Simulation summary

When a complex of a substitutional Mg impurity at the Hf site and a substitutional Mg impurity at the Hf site in polar orthorhombic hafnia in Pca2_1, No. 29 (charge -1, spin 1/2, about C1 symmetry, nucleus: O with 1 O at 1.33 Å, 2 Mg at 2.25 to 2.30 Å and 1 Hf at 2.50 Å, 1.33 Å from the atom with the most spin) is calculated with r2SCAN on HSE06 geometries (remark: this charge is never the stable one; the electron may be partly the host's own; the sign means little, as η is near 1), the ¹⁷O quadrupolar coupling constant CQ is 15.5 MHz. When Ge on Zr's site next to Si on Zr's site in monoclinic ZrO2 in P21/c (charge -1, spin 1/2, about C1 symmetry, nucleus: O with 1 Ge at 1.82 Å and 2 Zr at 2.11 to 2.18 Å, 1.82 Å from the atom with the most spin) is calculated with r2SCAN on HSE06 geometries (remark: this charge is never the stable one), the ¹⁷O quadrupolar coupling constant CQ is -4.67 MHz and the net spin within the atom's Voronoi cell is 0.060 electrons. When a substitutional Au impurity at the Al site in corundum (aluminum oxide) (charge 0, spin 1, about C3 symmetry, nucleus: O with 3 Al at 1.84 to 2.00 Å and 1 Au at 2.16 Å, 2.16 Å from the atom with the most spin, mean of 3 alike) is calculated with r2SCAN on HSE06 geometries, the ¹⁷O quadrupolar coupling constant CQ is 2.70 MHz and the net spin within the atom's Voronoi cell is 0.169 electrons.